Computed values

Compound, Symmetry, Case, Functional, "d_min(Ta–Te), q = +3 [angstrom]", "d_min(Ta–Te), q = +2 [angstrom]", "d_min(Ta–Cd), q = +1 [angstrom]", "d_min(Ta–Te), q = -1 [angstrom]"
ordered Mg0.75Cd0.25Te, "P-43m, no. 215", "point defect Ta_i, chemically ordered alloy", DD-RSH-CAM, 2.96, 3.03, 2.83, 2.82